DFT results

We ran LAK on r2SCAN geometries on a Ga atom (neighbours O at 1.84, 1.90, 1.91 and 2.00 Å; nearest metal Ga at 2.88 Å; 2.26 Å from the defect) at an O vacancy (charge +2; the missing O was bonded to 3 Ga; nearest metals Ga at 2.3 Å, Ga at 2.4 Å, Ga at 2.7 Å, Ga at 3.0 Å and Ga at 3.3 Å) in a-Ga2O3 (remark: such values missed their lab check; a learned potential made the glass) and found that its ⁷¹Ga QCC (C_Q) is 52.0 MHz and its quadrupolar asymmetry is 0.38.

When a Ga atom (neighbours O at 1.83, 1.84 and 1.85 Å; H at 1.52 Å; nearest metal Ga at 2.97 Å; 1.52 Å from the defect) at an O vacancy holding one H (charge -1; as H on metal; the missing O was bonded to 1 In, 2 Ga and 1 Zn; nearest metals Zn at 1.6 Å, In at 2.0 Å, Ga at 2.3 Å, In at 3.2 Å and Ga at 3.4 Å) in low-density amorphous InGaZnO4 (5.24 g/cm³) is calculated with r2SCAN (remark: such values missed their lab check; a learned potential made the glass; it may ionize in a larger cell; metals trap two of the electrons, and in HSE06 such forms are almost never as stable as charge +1), the ⁷¹Ga QCC (C_Q) is -21.6 MHz and the quadrupolar asymmetry is 0.56.

When a Ga atom (bonded to 4 O at 1.84 to 1.90 Å) (the higher in coupling of 2 such) in amorphous ternary oxide containing indium and gallium in a mole ratio of 1 to 1 (defect-free, quenched sample 1) is calculated with LAK on r2SCAN geometries (remark: such values missed their lab check; a learned potential made the glass), the ⁷¹Ga QCC (C_Q) is -8.3 MHz.

When a Ga atom (bonded to 4 O; 3.49 Å from the defect) at interstitial H (charge +1; as a hydroxyl; nearest metals Ga at 2.3 Å, Ga at 2.5 Å, Ga at 2.6 Å, In at 2.7 Å and In at 3.5 Å) in amorphous 2:2:1 indium-gallium-zinc oxide is calculated with LAK on r2SCAN geometries (remark: such values missed their lab check; a learned potential made the glass; includes a lasting rearrangement of the glass), the ⁷¹Ga QCC (C_Q) is 19.4 MHz.

When a Ga atom (bonded to 5 O; to 6 O without the defect; 3.64 Å from the defect) at an O vacancy holding one H (charge -1; as H on metal; the missing O was bonded to 4 In; nearest metals In at 2.0 Å, In at 2.1 Å, In at 2.2 Å, In at 2.8 Å and Ga at 3.3 Å) in amorphous In-Ga oxide (In:Ga = 1:2) is calculated with r2SCAN (remark: such values missed their lab check; a learned potential made the glass; metals trap two of the electrons, and in HSE06 such forms are almost never as stable as charge +1), the ⁷¹Ga QCC (C_Q) is -29.6 MHz and the quadrupolar asymmetry is 0.62.

We ran r2SCAN on a Ga atom (bonded to 4 O; 2.28 Å from the defect) at interstitial H (charge -1; as H on metal; nearest metals In at 1.8 Å, In at 2.2 Å, Ga at 2.3 Å, In at 2.6 Å and Ga at 3.5 Å) in amorphous ternary oxide containing indium and gallium in a mole ratio of 2 to 1 (remark: such values missed their lab check; a learned potential made the glass; usually not the lowest form at this charge) and found that its ⁷¹Ga QCC (C_Q) is 33.8 MHz and its quadrupolar asymmetry is 0.40.

When a Ga atom (bonded to 4 O at 1.81 to 1.99 Å) in amorphous 3:2:1 indium-gallium-zinc oxide (defect-free, quenched sample 2) is calculated with HSE06 on r2SCAN geometries (remark: such values missed their lab check; a learned potential made the glass), the ⁷¹Ga QCC (C_Q) is 29.3 MHz.

We ran HSE06 on r2SCAN geometries on a Ga atom (bonded to 4 O; 3.90 Å from the defect) at interstitial H (charge -1; as H on metal; nearest metals Zn at 1.7 Å, In at 1.8 Å, In at 2.7 Å, Zn at 3.3 Å and In at 3.4 Å) in amorphous In-Ga-Zn oxide (In:Ga:Zn = 1:3:6) (remark: such values missed their lab check; a learned potential made the glass; usually not the lowest form at this charge; the sign means little, as η is near 1) and found that its ⁷¹Ga QCC (C_Q) is -25.3 MHz.